Calculated properties

With DFT-r2SCAN, we obtain for the F-H complex (off-center substitutional F at the Al site, interstitial H) in aluminum (Fm-3m, #225) (supercell, N_sites = 108) (remark: not checked against measurements; may include binding to the vacancy beside F; the interaction reaches far, so further shells and periodic images may matter) an E_bind for the most energetically favourable geometry found (positive if bound) of 0.468 eV.
Calculations on a single gas-phase pair of neutral Mn and Zr atoms (lowest electronic state found, relative to the separated-atom limit) with scalar-relativistic MP2 (remark: not checked against measurements) yield an interatomic potential energy U(r) at r = 0.8 Å of 291.6 eV, an interatomic potential energy U(r) at r = 0.9 Å of 164.3 eV, an interatomic potential energy U(r) at r = 1 Å of 93.44 eV, an interatomic potential energy U(r) at r = 1.1 Å of 52.04 eV and an interatomic potential energy U(r) at r = 2 Å of 1.187 eV.
With DFT-r2SCAN, we obtain for an O atom (bonded to 2 In and 1 Ga; 3.97 Å from the defect) at interstitial H (charge +1; as a hydroxyl; nearest metals Zn at 2.4 Å, Zn at 2.5 Å, In at 2.7 Å, Ga at 2.7 Å and Zn at 2.8 Å) in a-InGaZnO4 cooled at a rate of 3 × 10¹² K/s (remark: not checked against measurements; a learned potential made the glass; includes a lasting rearrangement of the glass; without the cell's charged background, about 0.2 eV higher per unit of positive charge; with the core hole its sign may differ) an initial-state chemical shift of the O 1s binding energy from its mean in the defect-free film of -0.26 eV and an O 1s BE shift (initial state only, same atom, defective minus pristine) of -0.08 eV.
With r2SCAN + Boltzmann transport, we obtain for Os2Al3-type Ru2Al3(110) roughened by a half-monolayer strip of its own atoms between two straight steps (step-to-step spacing L ≈ 14.3 Å, 124 Å² periodic surface cell) (remark: this method missed its lab check on pure metals) a 1 − p, with p the Fuchs specularity parameter (0 for specular reflection) of 0.810, a one surface's contribution to (ρ − ρ_0)d in a thick film, averaged over all current directions of 41.30 μΩ cm nm, a Δρ_∥·t per surface in the large-thickness limit (current parallel to the steps, along [1-10]) of 17.53 μΩ cm nm and a Δρ_⊥·t per surface in the large-thickness limit (current across the steps, along [001]) of 65.04 μΩ cm nm.
Calculations on H_i in a-In-Ga-Zn-O (In:Ga:Zn = 1:1:4) (q = -1, H–Zn = 1.64 and 1.78 Å, nearest O at 2.54 Å from H) with DFT-r2SCAN (remark: a learned potential made the glass; this method's wavenumbers just missed their lab check) yield a highest harmonic vibrational frequency of H of 1540 cm^-1 and a Bader charge of H of -0.44 e.
With LDA on r2SCAN+rVV10 geometries, we obtain for an isolated slab with 2 metal-atom layers built from bulk non-polar Pbcn Hf0.5Zr0.5O2 in the (001) orientation (indexing cell: 5.0 × 5.7 × 5.2 Å, cation order: alternating Hf/Zr planes, adsorbates: none) (remark: not checked against measurements) a polymorph energy of the bulk from which the slab was cut, measured from the monoclinic (P21/c) bulk of 194.3 meV per cation.
Calculations on interstitial C at the metastable form of the Σ5 (310)[001] symmetric tilt grain boundary in θ-CuAl2 (solute coverage of one atom per 0.91 nm²) with RPBE (remark: not checked against measurements; a lower structure may exist) yield a most negative segregation energy from an interstitial site in bulk CuAl2 (negative if segregation is favoured) of -0.47 eV.
With r2SCAN with semicore states, we obtain for an O atom (bonded to 2 Ga and 1 Zn at 1.86 to 2.13 Å) in amorphous In-Ga-Zn oxide (In:Ga:Zn = 2:2:1) (defect-free, quenched sample 2) (remark: such values missed their lab check; a learned potential made the glass) an oxygen-17 quadrupolar coupling C_Q of 4.68 MHz.
With DFT (LDA), we obtain for Dy-substituted wurtzite AlN (16.7% cation-site substitution) (unstressed, disorder represented by a single Al40Dy8N48 quasirandom cell) (remark: not checked against measurements) an a of 3.204 Å and a cell length c of 5.041 Å.
With DFT-r2SCAN, we obtain for a Ga atom (with a share of the trapped electrons; neighbours O at 1.82, 1.88 and 1.93 Å; nearest metal Ga at 2.35 Å; 4.18 Å from the defect) at interstitial H (charge -1; as a hydroxyl; nearest metals Zn at 2.3 Å, Zn at 2.4 Å, Ga at 2.4 Å, Zn at 2.7 Å and Zn at 2.9 Å) in amorphous In-Ga-Zn oxide (In:Ga:Zn = 1:3:6) (remark: a learned potential made the glass; metals trap two of the electrons, and in HSE06 such forms are almost never as stable as charge +1) a defect-induced increase in the s-electron population of the atom's sphere of 0.08.
Calculations on the gas-phase dissociation Si(CF3)⁺ (rearranged) → Si + CF3⁺ with ωB97M-V//ωB97X-D3(BJ) (remark: not checked against measurements) yield a dissociation energy (T = 0 K) of 5.47 eV.
Calculations on the reaction H(g) → H(surface) on Cu(110) surface carrying 5.6 adsorbed hydrogen atoms per nm², with no termination before adsorption (0.72 nm² slab cell) with r2SCAN+rVV10 (remark: this method missed its lab check) yield a mean differential reaction energy over the range from zero to this coverage of -2.64 eV.
Calculations on the gas-phase reaction ZrCl3(OiPr) → ZrCl3(OH) + propene with ωB97M-V//PBE0-D3(BJ) (remark: not checked against measurements) yield an enthalpy of activation at 298 K (one step) of 222.9 kJ/mol, an activation Gibbs energy ΔG‡ at 298 K and 1 bar for a single step of 222 kJ/mol, an activation Gibbs energy ΔG‡ at 500 K and 1 bar for a single step of 222 kJ/mol and an activation Gibbs energy ΔG‡ at 700 K and 1 bar for a single step of 221 kJ/mol.
Calculations on the reaction O-H* + MoCl5 → O-MoCl4* + HCl at a full inhibitor layer of ethanol (bound by EtOH + OH* → C2H5O* + H2O; 5.9 per nm²), less one molecule per cell, on amorphous HfO2 with 6.7 OH per nm² (1.19 nm² cell) with r2SCAN+rVV10 (remark: not checked against measurements; one patch of a glass that a learned potential made; the separated products may be too high) yield an E(separated products) − E(separated reactants) of 0.24 eV.
With DFT (LDA), we obtain for polar orthorhombic (Pca21) Hf0.5Zr0.5O2 with Ga on 6.25% of the cation sites and Ta on 6.25% of the cation sites (at zero stress, single quasirandom Hf14Zr14Ga2Ta2O64 supercell without domain walls, tensor axes: 1 long axis, 3 along P (P = 0 in fluorite)) (remark: not checked against measurements) a stiffness matrix element C11 of 379 GPa, a stiffness matrix element C22 of 391 GPa, a stiffness matrix element C33 of 387 GPa, a stiffness matrix element C23 of 134 GPa, a stiffness matrix element C13 of 118 GPa and a stiffness matrix element C12 of 150 GPa.
Calculations on the reaction 13/2 Mo(s) + CH3CH(CH3)OH(g) → 3 Mo2C(s) + 1/2 MoO2(s) + 4 H2(g) with rev-vdW-DF2 (remark: not checked against measurements) yield a ZPE-uncorrected reaction energy (electronic energies only) of -1.43 eV, a reaction Gibbs energy at 200 °C with all gaseous species at partial pressures of 1 bar of -3.79 eV, a reaction Gibbs energy at 300 °C with all gaseous species at partial pressures of 1 bar of -4.09 eV and a reaction Gibbs energy at 400 °C with all gaseous species at partial pressures of 1 bar of -4.41 eV.